{"formula": "SnPb3SeS3", "sg": "Pm-3m, no. 221", "xc": "DFT-LDA", "formation energy from the elements [eV per atom]": -0.5}
{"formula": "Ba2S3", "sg": "I41md", "xc": "r²SCAN", "formation energy from the elements [eV per atom]": -1.9}